Task: estimate the r2SCAN molecular dynamics result for the recoil ejection of Al from the surface of (110)-oriented aluminum with 6.7 × 10¹⁴ chlorine atoms/cm² added to its bare surface (kick along the outward normal to the Al atom, which has 7 Al-Al and 2 Al-Cl bonds to the surface and lies 2.08 Å below the highest atom, 0.90 nm² cell at 0 K) (remark: not checked against measurements).
Answer: outward kinetic energy left to the AlCl2 once it has escaped (estimated after a recoil of 8.192 eV) 0.06 eV